* MgHg3S4 [P-43m, cubic]: hybrid DFT (HSE06) theoretical band gap 1.33 eV
* Heusler FeCo2Ga, under biaxial strain of +0.8% in the (001) plane: DFT (r2SCAN) net magnetic moment 1.29 μB per atom [experimental value: unstrained FeCo2Ga (Fm-3m): saturation moment per atom 1.29 μB]